r2SCAN gives a (10-10)-oriented hexagonal Ba<sub>3</sub>Ir surface (P6<sub>3</sub>/mcm) a DFT-r2SCAN adsorption energy of atomic hydrogen of -0.52 eV, an energy of adsorption of CO (r²SCAN meta-GGA) of -1.68 eV and a difference in adsorption energy (H minus CO) at the r2SCAN level of 1.16 eV.
r2SCAN gives a (0001)-oriented trigonal CuIr surface (P-3m1) a DFT-r2SCAN adsorption energy of atomic hydrogen of -0.35 eV, an energy of adsorption of CO (r²SCAN meta-GGA) of -1.01 eV and a difference in adsorption energy (H minus CO) at the r2SCAN level of 0.67 eV.
r2SCAN gives the (10-110) surface of Sc2W3C5 (R-3m) (slab: large) a DFT-r2SCAN adsorption energy of atomic hydrogen of -0.55 eV.
r2SCAN gives a (0001)-oriented hexagonal In<sub>4</sub>Ni<sub>7</sub>Sn<sub>3</sub> surface (P6/m) (slab: large) a DFT-r2SCAN adsorption energy of atomic hydrogen of -0.79 eV, a DFT-r2SCAN adsorption energy of atomic sulfur of -1.57 eV and an E<sub>ads</sub>(H) − E<sub>ads</sub>(S) (r2SCAN) of 0.78 eV.
r2SCAN predicts that a (001)-oriented tetragonal Cd<sub>2</sub>Cu<sub>4</sub>MnTi<sub>6</sub> surface (I4/mmm) has a DFT-r2SCAN adsorption energy of atomic hydrogen of 0.30 eV.
r2SCAN gives the (0001) surface of Ti2Co3Ni3 (P63/mmc) (slab: large) a DFT-r2SCAN adsorption energy of atomic hydrogen of -0.87 eV, a DFT-r2SCAN adsorption energy of atomic nitrogen of -1.14 eV and an E<sub>ads</sub>(H) − E<sub>ads</sub>(N) (r2SCAN) of 0.27 eV.
r2SCAN predicts that a (001)-oriented tetragonal AlAu<sub>2</sub>Ni<sub>2</sub>RhZn<sub>3</sub> surface (I4mm) (slab: large) has a DFT-r2SCAN adsorption energy of atomic hydrogen of 0.07 eV, a DFT-r2SCAN adsorption energy of atomic oxygen of 2.24 eV and an E<sub>ads</sub>(H) − E<sub>ads</sub>(O) (r2SCAN) of -2.16 eV.
r2SCAN gives the (100) surface of NiTi2Te4 (P2/c) (slab: large) a DFT-r2SCAN adsorption energy of atomic hydrogen of 0.48 eV, an energy of adsorption of OH (r²SCAN meta-GGA) of 0.38 eV and a difference in adsorption energy (H minus OH) at the r2SCAN level of 0.10 eV.
r2SCAN gives the (111) surface of cubic dinickel boride (Ni<sub>2</sub>B) (Fm-3m) a DFT-r2SCAN adsorption energy of atomic hydrogen of 0.00 eV, an energy of adsorption of CH<sub>3</sub> (r²SCAN meta-GGA) of 1.01 eV and a difference in adsorption energy (H minus CH<sub>3</sub>) at the r2SCAN level of -1.01 eV.
r2SCAN predicts that a (001)-oriented tetragonal CuFe<sub>8</sub>Ga surface (P4/mmm) (slab: large) has a DFT-r2SCAN adsorption energy of atomic hydrogen of -0.43 eV, a DFT-r2SCAN adsorption energy of atomic nitrogen of -1.46 eV and an E<sub>ads</sub>(H) − E<sub>ads</sub>(N) (r2SCAN) of 1.03 eV.
r2SCAN predicts that the (10-11) surface of Ni3S8 (R-3) (slab: large) has a DFT-r2SCAN adsorption energy of atomic hydrogen of -0.40 eV, an energy of adsorption of OOH (r²SCAN meta-GGA) of 4.11 eV and a difference in adsorption energy (H minus OOH) at the r2SCAN level of -4.51 eV.
r2SCAN gives a (10-10)-oriented WC-type tantalum nitride surface (slab: large) a DFT-r2SCAN adsorption energy of atomic hydrogen of -1.35 eV, a DFT-r2SCAN adsorption energy of atomic nitrogen of -1.71 eV and an E<sub>ads</sub>(H) − E<sub>ads</sub>(N) (r2SCAN) of 0.36 eV.
r2SCAN gives a (109)-oriented tetragonal NiPt<sub>6</sub>Zn<sub>2</sub> surface (I4/mmm) a DFT-r2SCAN adsorption energy of atomic hydrogen of -0.60 eV, a DFT-r2SCAN adsorption energy of atomic oxygen of 0.60 eV and an E<sub>ads</sub>(H) − E<sub>ads</sub>(O) (r2SCAN) of -1.20 eV.
r2SCAN gives a (001)-oriented orthorhombic AsPd<sub>3</sub>S<sub>5</sub> surface (P2<sub>1</sub>2<sub>1</sub>2<sub>1</sub>) a DFT-r2SCAN adsorption energy of atomic hydrogen of -0.21 eV.
r2SCAN gives the (311) surface of Ni2InO4 (Fd-3m) a DFT-r2SCAN adsorption energy of atomic hydrogen of -1.61 eV, a DFT-r2SCAN adsorption energy of atomic sulfur of 0.29 eV and an E<sub>ads</sub>(H) − E<sub>ads</sub>(S) (r2SCAN) of -1.90 eV.
r2SCAN gives a (001)-oriented tetragonal AlGe<sub>2</sub>IrNi surface (P4mm) (slab: large) a DFT-r2SCAN adsorption energy of atomic hydrogen of -0.21 eV.